First-principles data

When an In atom (bonded to 5 O; 3.57 Å from the defect) at an O vacancy holding one H (charge -1; as H on metal; the missing O was bonded to 3 In and 1 Zn; nearest metals In at 2.1 Å, Zn at 2.3 Å, In at 2.4 Å, In at 2.4 Å and In at 3.1 Å) in amorphous In-Ga-Zn oxide (In:Ga:Zn = 1:3:6) is calculated with LAK on r²SCAN geometries (remark: such values missed their lab check, which had only other elements; a learned potential made the glass; it may ionize in a larger cell; metals trap two of the electrons, and in HSE06 such forms are almost never as stable as charge +1), the ¹¹⁵In C_Q is -143 MHz.
When the band of the antisymmetric La-O stretch of OH bonded to three La (mixed with the bend of OH bonded to three La; 2 modes per cell) at the reacting site after the step O-H* + MoO2Cl2 → O-MoO2Cl* + HCl on hydroxylated hexagonal La2O3(0001) at a coverage of 10.0 OH per nm² (1.2 nm² surface cell) is calculated with rev-vdW-DF2 (remark: not checked against measurements; one of several forms of this termination; the product may have lower forms; less sure, as it couples to atoms that were held), the infrared band strength per cell for out-of-plane polarisation is 1.2 km/mol.
When the band of the N-H stretch of hydrogen-bonded NH2 bonded to Si (one mode per cell) at the reacting site before the step N-HfCl(NH2)2* + NH3 → N-Hf(NH2)3* + HCl (earlier: HfCl4 binds at N-H and loses Cl as HCl, then NH3 replaces the grafted group's Cl with NH2, releasing HCl (twice)) on (0001) surface of β-Si3N4 bearing 6.0 NH2 and 6.0 NH per square nanometer (1.5 nm² surface cell) is calculated with r²SCAN+rVV10 (remark: such values missed their lab check in r2SCAN+rVV10), the harmonic wavenumber is 3281 1/cm and the harmonic vibrational frequency upon H-to-D isotopic substitution is 2391 1/cm.
We ran CCSD(T)//ωB97X-D3(BJ) on the gas-phase dissociative electron attachment e⁻ + ZnHPh → ZnH⁻ + Ph (remark: not checked against measurements) and found that its thermodynamic energy threshold E_thr at 0 K is 2.91 eV.
We ran HSE06 on Li on Ga's site next to O on N's site in wurtzite GaN (P63mc) (charge 0, spin 1/2, about Cs symmetry) and found that its total spin population on the Ga atoms is -0.02 electrons, its total spin population on the Li atoms is 0.02 electrons, its total spin population on the N atoms is 1.00 electrons and its total spin population on the O atoms is 0.00 electrons.
We ran r2SCAN on the Σ85 (11 7 0)[001] symmetric tilt grain boundary in bcc Mo (remark: not checked against measurements) and found that its W_sep referenced to bulk-cut surfaces after relaxation is 4.55 J/m^2 and its single-crystal cleavage work parallel to the boundary planes is 6.57 J/m^2.
We ran r2SCAN on an O atom (bonded to 3 Ga; 1.74 Å from the defect) at interstitial H (charge +1; as a hydroxyl; nearest metals Zn at 2.4 Å, Ga at 2.5 Å, Ga at 2.8 Å, Ga at 2.8 Å and Ga at 2.9 Å) in amorphous gallium zinc oxide with an atomic Ga:Zn ratio of 2:1 (remark: not checked against measurements; a learned potential made the glass; includes a lasting rearrangement of the glass; without the cell's charged background, about 0.2 eV higher per unit of positive charge; with the core hole its sign may differ) and found that its initial-state O 1s core-level shift (CLS) from the mean O binding energy in the defect-free film is 0.34 eV and its O 1s BE shift (initial state only, same atom, defective minus pristine) is 0.43 eV.
When polar o-ZrO2 co-doped on the cation sublattice with Si (3.12%) and Sn (3.12%) (zero stress, one Zr30SiSnO64 SQS supercell, coherent switching, oxygen moving across the cation planes, Pbcm pathway) is calculated with r2SCAN (remark: not checked against measurements), the transition-state energy for polarization switching, relative to the initial polar state is 157.4 meV per formula unit, the energy of the switched state relative to the initial state, with the dopant sites unchanged is -5.2 meV per formula unit and the spontaneous polarisation along c, taken as half the switched charge is 81.6 μC cm⁻².